With DFT-r2SCAN, we obtain for tetragonal InPS4 in I-4, #82 (remark: signs depend on the cell's orientation) an ions' part of the Pockels coefficient (r41) of 1.26 pm/V, an ions' part of the Pockels coefficient (r13) of 1.02 pm/V, an ions' part of the Pockels coefficient (r63) of 1.03 pm/V and an ions' part of the Pockels coefficient (r51) of 0.53 pm/V.